First-principles data

Calculations on an O atom (bonded to 1 In and 2 Ga; 3.22 Å from the defect) at an O vacancy holding one H (charge -1; as H on metal; the missing O was bonded to 1 In, 1 Ga and 1 Zn; nearest metals Zn at 1.6 Å, Ga at 2.1 Å, In at 2.7 Å, In at 3.6 Å and In at 3.7 Å) in InGaZnO₄ (amorphous, low density, 5.24 g/cm³) with LAK on r2SCAN geometries (remark: such values missed their lab check; a learned potential made the glass; metals trap two of the electrons, and in HSE06 such forms are almost never as stable as charge +1; includes a lasting rearrangement of the glass) yield a ¹⁷O quadrupole coupling C_Q (eQV_zz/h) of -3.43 MHz.